Q: What does LAK on r²SCAN geometries give for a Ga atom (bonded to 4 O; 3.81 Å from the defect) at interstitial H (charge +1; as a hydroxyl; nearest metals Zn at 2.3 Å, Zn at 2.4 Å, Ga at 2.5 Å, Ga at 2.8 Å and In at 3.2 Å) in amorphous InGaZnO4 (cooled at 270 K/ps) (remark: such values missed their lab check; a learned potential made the glass)?
A: The quadrupole coupling C_Q of ⁷¹Ga is -8.9 MHz.